Calculated properties

cubic K3CrF6 (space group #225)
functional: r2SCAN+U
heat of formation: -3.10 eV per atom
experimental value: K3CrF6 (phase not stated): formation enthalpy -2977 kJ/mol, or -3.085 eV/atom

tetragonal NaMg2InTe4 (space group #121)
functional: r2SCAN+rVV10
heat of formation: -0.85 eV per atom

tetragonal Mg2SiSe4 (space group #82)
functional: HSEsol
heat of formation: -0.99 eV per atom

monoclinic NaCo3CrS5 (space group #8)
functional: DFT (r2SCAN)
heat of formation: -0.79 eV per atom